K2CuAlP2 (P-4m2, No. 115) by r2SCAN+rVV10 => net magnetic moment μ 0.00 Bohr magnetons per atom
Wadsley–Roth Nb9O21(PO4) (I-4, No. 82) by DFT (r2SCAN) => net magnetic moment μ 0.00 Bohr magnetons per atom